DFT results

PBEsol ΔSCF on r2SCAN+rVV10 geometries predicts that a Fe atom (in C5H5FeO3; bonded to 3 C, and to 2 O of the surface) of the adsorbed product of the step O-Fe(C5H5)* + O3 → O-Fe(C5H5O3)* (earlier: FeCp2 binds at O-H and loses Cp as CpH) on hydroxylated α-cristobalite SiO2(101) (single silanols, 4.9 OH/nm²) (at a coverage of 0.61/nm²) (remark: its lab check passed, but had no case like this; its calibration, in a metal, may not carry over; the product may have lower forms; less sure, as electrons probably drifted into a level that the hole pulls down; about the mean of a spin-split line; less sure for a transition metal in a compound) has a core-level Fe 2p3/2 binding energy (from the vacuum level of the adsorbate-free surface, calibrated to one measured line) of 714.05 eV. r2SCAN+rVV10 on rescaled rev-vdW-DF2 geometries gives a single Rh-for-Ti substitution 3.1 Å under the mixed Si–Ti termination of TiSi(210) (lattice constants b < c < a) (remark: the same calculation in rev-vdW-DF2 missed its lab check on pure metals) a substitution energy (Rh taken from solid Rh, Ti returned to solid Ti) of 1.26 eV and a segregation energy (from the like site 5.1 Å deep, negative if this site is favored) of -0.05 eV. RPBE predicts that Mo in place of Cu at a Σ5 symmetric tilt grain boundary in FCC Cu (boundary plane (310), tilt axis [001]) (GB doped with 1 Mo per 0.20 nm², tension along z (GB normal) at 0 K, ε_xx = ε_yy = 0, 40-site bicrystal, min. width 3.6 Å, inter-GB distance 12 Å, ε_zz referred to the undoped bicrystal length, σ_zz > 0 for tension) (remark: not fully relaxed) has a normal stress (at 21.75% strain) of 11.5 GPa, a normal stress (at 22.5% strain) of 11.6 GPa and a normal stress (at 24% strain) of 11.5 GPa. harmonic transition-state theory on RPBE//rev-vdW-DF2 gives Ni(C2H5)Cl* → NiCl* + C2H5* on Al-terminated Ni2Al3(10-11) a log10 of the forward rate constant in s⁻¹ (200 °C) of 6.1, a log10 of the forward rate constant in s⁻¹ (300 °C) of 7.2, a log10 of the forward rate constant in s⁻¹ (400 °C) of 8.0 and a log10 of the backward rate constant in s⁻¹ (300 °C, per site at unit coverages) of 3.3.